Simulation summary

- cubic yttrium sesquioxide, Ca atom occupying an Y lattice site complexed with a F atom occupying an O lattice site, most favourable atomic arrangement for each defect charge: DFT-HSE06 (remark: the supercell may bias an open shell's anisotropy; it may have changed its form; not checked against measurements) E_f(ε) − E_f(0) for charge state q = +1 with EF at the VBM, biaxial strain ε = +2% in the (001) plane, most favorable orientation -132 meV